| Crystal | Space group | Theory | Remark | ΔE_mix vs. Cm PbSn2ZnS4 and Cm PbSn2ZnSe4 [meV atom⁻¹] |
|---|---|---|---|---|
| Pb2Sn4Zn2SeS7 | P1 | BEEF-vdW | doubtful: it includes the strain energy of another functional's geometry | 0.087 |